DFT results

Q: What does harmonic transition-state theory on rev-vdW-DF2 give for the reaction CH3N(C)CH3* → CH3N(C)CH2* + H* on Ru(0001) (remark: this method missed its lab check on barriers)?
A: The log10 k_fwd (s⁻¹) at 200 °C is 5.2, the log10 k_fwd (s⁻¹) at 300 °C is 6.5, the log10 k_fwd (s⁻¹) at 400 °C is 7.4 and the log₁₀(k_−1/s⁻¹), reverse step, per site with θ = 1 for each reacting adsorbate, T = 300 °C is 5.7.

Task: estimate the harmonic transition-state theory on r²SCAN+rVV10//rev-vdW-DF2 result for the reaction MoCp(CO)2(NO)* + O* → MoCp(CO)(NO)* + CO2* on Mo(110) (remark: the same calculation in rev-vdW-DF2 missed its lab check on barriers; only an estimate, as no saddle converged).
Answer: log10 of the forward rate constant in s⁻¹ at 200 °C, per site at unit coverages -11.2, log10 of the forward rate constant in s⁻¹ at 300 °C, per site at unit coverages -6.9, log10 of the forward rate constant in s⁻¹ at 400 °C, per site at unit coverages -3.8 and log₁₀(k_−1/s⁻¹), reverse step, per site with θ = 1 for each reacting adsorbate, T = 300 °C 5.5

Q: What does harmonic transition-state theory on rev-vdW-DF2 give for the reaction Rh(acac)(CO)2* → Rh(CO)2* + acac* on Rh(111) precovered with 1.3 acac per nm² (1.57 nm² cell, acac: acetylacetonate) (remark: this method missed its lab check on clean surfaces' barriers; may be too fast, as any rise to the separated fragments isn't counted)?
A: The log10 k_fwd (s⁻¹) at 200 °C is 1.9, the log10 k_fwd (s⁻¹) at 300 °C is 4.1, the log10 k_fwd (s⁻¹) at 400 °C is 5.6 and the log10 of the reactive sticking coefficient at 300 °C, neglecting site blocking by the layer is 0.0.